When Hf6Ru5Ir intermetallic (Immm) is calculated with DFT (r2SCAN), the enthalpy of formation is -0.88 eV per atom.

We ran r2SCAN+rVV10 on NbTeSeI2 (C2/m) and found that its hole effective mass at 2° from [101] is 1.1 m_e, its m_h* (∥ b) is 1.9 m_e and its hole effective mass at 3° from [10−1] is 3.1 m_e.

When V4GeC2Sb (P-6m2) is calculated with DFT (r2SCAN), the CIE 1976 lightness is 77, the color coordinate a* is -1, the CIE b* is 4 and the metric chroma C*_ab is 5.

When Na2TmSbS4 (P2/m) is calculated with DFT (r2SCAN), the first-neighbor distance r(Tm–S) is 2.71 Å, the first-neighbor distance r(Sb–S) is 2.75 Å and the first-neighbor distance r(Na–S) is 2.88 Å.

When LaCu2Ga5 intermetallic (Immm) is calculated with DFT (r2SCAN), the unscreened free-carrier plasma energy ħω_p is 4.73 eV, the minimum principal-axis bare plasma energy ħω_p,min is 4.09 eV, the lowest plasmon frequency is 13.73 eV, the localised surface plasmon Q factor (−ε_1/ε_2) for 633 nm light is 0.21, the solar absorptance at zero transmittance is 33 % and the luminous transmittance T_lum for a 10 nm thin film is 13 %.

When Zr2TiNi2Pd2As4 (Pm) is calculated with DFT (r2SCAN), the product of resistivity and electron mean free path along the least favourable axis is 190 ×10⁻¹⁶ Ω m².

When the palladium selenide Pd3Se (Cmcm) is calculated with DFT (r2SCAN), the DOS(E_F) is 0.47 per eV per atom.

When the erbium rhodium silicide ErRh2Si2 (I4/mmm) is calculated with DFT (r2SCAN), the CIE 1976 lightness is 79, the color coordinate a* is -4, the CIE b* is 11 and the metric chroma C*_ab is 12.

When PtCu3Au2 intermetallic (Cmmm) is calculated with DFT (r2SCAN) (remark: metallic, and in good metals electrons carry most of the heat), the K/μ is 3.49, the longitudinal elastic wave velocity (v_l) is 3.98 km s⁻¹, the shear sound velocity is 1.81 km s⁻¹, the Debye-averaged speed of sound is 2.04 km s⁻¹, the Θ_D is 252 K and the lower limit of lattice thermal conductivity is 0.72 W m-1 K-1.

When Ba2Pd intermetallic (I41/amd) is calculated with DFT (r2SCAN), the number of interstitial electrons per formula unit is 0.09.

When LiMgPd2Al2 (P-3m1) is calculated with DFT (r2SCAN), the calculated band-gap energy is 0.00 eV.

When Ca3AlSn2 intermetallic (Pnma) is calculated with DFT (r2SCAN), the Bader volume averaged over Ca sites is 16.6 Å3, the Bader volume averaged over Al sites is 24.2 Å3 and the Bader volume averaged over Sn sites is 52.1 Å3.